Computed values

According to r2SCAN, Hf₃VNi₂Si₄ in Cm, monoclinic has a cell volume per atom of 15 Å³ per atom.